{"formula": "Si: the Si(001) surface with 1 N, 3 P and 2 H added, and 3 Si removed, structure 25a31e", "xc": "PBEsol", "energy relative to the starting structure [eV]": 0.07}